- CdMg2S5Zn2(100) slab in I-4m2, #119, 5.9 Å thick: r2SCAN+D3(BJ)-ATM calculated band gap 2.77 eV